Simulation summary

* orthorhombic NiCu (Pmmn): r²SCAN 11 component of the elastic stiffness tensor in Voigt notation 306 GPa, 12 component of the elastic stiffness tensor in Voigt notation 114 GPa, 13 component of the elastic stiffness tensor in Voigt notation 159 GPa, 22 component of the elastic stiffness tensor in Voigt notation 345 GPa, 23 component of the elastic stiffness tensor in Voigt notation 116 GPa, 33 component of the elastic stiffness tensor in Voigt notation 288 GPa
* monoclinic Th₂Cr₂C₃ (C2/m): r²SCAN electronic DOS at the Fermi energy 0.44 per eV per atom
* YSc2AuO (P4/mmm): r²SCAN Fermi-level density of states g(EF) in the presence of SOC 0.69 per eV per atom
* orthorhombic CaAg₂Ge (Cmc2₁): r²SCAN product of resistivity and electron mean free path along the least favourable axis 27.2 ×10⁻¹⁶ Ω m²
* monoclinic Yb₂Zn₃Ge₃ (C2/m): r²SCAN intraband plasma frequency 2.34 eV, RMS Fermi velocity 2.83 ×10⁵ m/s, resistivity–mean free path product (ρλ) 27.0 ×10⁻¹⁶ Ω m², minimum plasma frequency 2.00 eV, ωp,max 2.86 eV, product of bulk resistivity and mean free path (ρ0λ) along the optimal axis 18.0 ×10⁻¹⁶ Ω m²
* Co2VSe4 (C2/m): r²SCAN bulk modulus B0 89 GPa
* KS3 (P21/c): r²SCAN+rVV10 pressure coefficient of the band gap dE_g/dP -79.8 meV/GPa, computed band gap volume deformation potential 1.13 eV, computed direct-gap volume deformation potential aV 0.95 eV, bulk modulus (K) 14.1 GPa
* orthorhombic Mg₂NiRuAs₂ (Ibam), 99Ru Mössbauer effect: r²SCAN Ru Mössbauer shift δ (w.r.t. Ru metal) -0.56 mm/s, Ru Mössbauer quadrupole coupling constant e²qQ 0.14 mm/s, electric field gradient (EFG) Vzz at ruthenium nuclei 1.86 ×10²¹ V/m², Ru-site field-gradient asymmetry parameter 0.84
* tetragonal Ca₂MgAu₇ (P4̄m2): r²SCAN electric field gradient (EFG) Vzz at calcium nuclei 2.56 ×10²¹ V/m², Ca-site field-gradient asymmetry parameter 0.10, magnitude of CQ(Ca) 2.52 MHz, highest nuclear quadrupole resonance frequency of calcium 0.540 MHz, electric field gradient (EFG) Vzz at magnesium nuclei 0.75 ×10²¹ V/m², Mg-site field-gradient asymmetry parameter 0.00
* rhombohedral Pd₃AuGa₄ (R3): r²SCAN partial DOS of Pd 4d states at EF per eV and Pd atom 0.12, partial DOS of Au 5d states at EF per eV and Au atom 0.062, partial DOS of Ga 4s states at EF per eV and Ga atom 0.069, partial DOS of Ga 4p states at EF per eV and Ga atom 0.14
* VFe2Pd8 (C2/m): r²SCAN nearest-neighbour bond length d(Fe–Pd) 2.61 Å, nearest-neighbour bond length d(V–Pd) 2.67 Å
* tetragonal Nb₅Pt₄Cu (P4/mmm): r²SCAN mean Bader charge on niobium atoms 1.04 e, mean Bader charge on platinum atoms -1.12 e, mean Bader charge on copper atoms -0.74 e
* Ti5ON4 (Immm): r²SCAN electronic DOS at the Fermi energy 0.50 per eV per atom
* tetragonal Fe₅Ir₄ (I4/mmm): r²SCAN maximum local spin magnetic moment μ_spin within a sphere 3.11 Bohr magnetons
* AgCuZnSnSe4 (I-4): r²SCAN+rVV10 splitting of the top two valence bands 0.00 eV
* rhombohedral Bi₂NiGaO₆ (R3): r²SCAN+U 4s orbital population per Ga atom (occupied states) 0.5, occupied Ga 4s band centre relative to the VBM -6.22 eV, 4p orbital population per Ga atom (occupied states) 0.7, occupied Ga 4p band centre relative to the VBM -4.32 eV, 2p orbital population per O atom (occupied states) 5.0, occupied O 2p band centre relative to the VBM -2.92 eV